DFT results

2H-WS2 (P63/mmc) with V on 12.5% of the W sites (2.3×10²¹ cm⁻³), bulk layered crystal, periodic array of neutral dopants, at the undoped r2SCAN+rVV10 lattice, no spin-orbit coupling | HSE06 on r²SCAN+rVV10 geometries (remark: not checked against measurements) | V share of the CB edge 13 % | conduction band edge spin splitting (minority minus majority) 0.128 eV